{"compound": "(101)-oriented alpha-cristobalite SiO₂ with 4.9 Q3 Si-OH surface sites per nm²", "system": "band of the Hf-O stretch of OH bonded to Hf (mixed with the Hf-O stretch of O bonded to Hf and Ti; Hf-O stretch of OH bonded to Hf and Ti; one mode per cell) at the reacting site after the step Hf-O-H* + TiCl4 → Hf-O-TiCl3* + HCl (earlier: HfCl4 binds at O-H and loses Cl as HCl, then H2O replaces the grafted group's Cl with OH, releasing HCl (three times)), lateral cell size 1.6 nm²", "method": "r2SCAN+rVV10", "remark": "the product may have lower forms", "bond length averaged over the stretching bonds [angstrom]": 1.957, "Cartesian IFC between the bonded atoms in the bond direction [eV/Å²]": 20.3}